[r2SCAN+rVV10] BaNi (space group R-3m, No. 166): states at the Fermi level per eV per atom of its element (Ba 5d) = 0.69, states at the Fermi level per eV per atom of its element (Ni 3d) = 0.37